DFT-HSE06 gives the vacancy–tellurium complex (V_Ga–Te_As) in zinc blende gallium(III) arsenide (charge -1, spin 1/2, about Cs symmetry, nucleus: As with 3 Ga at 2.45 Å, with the most spin) (remark: sensitive to the k-mesh; the isotropic part lacks core polarization; in a test radical the isotropic part was over 25% off the all-electron value) a ⁷⁵As isotropic hyperfine coupling constant a_iso of 361 MHz and a b(⁷⁵As) (anisotropic hf term, A∥ = a + 2b) of 161 MHz.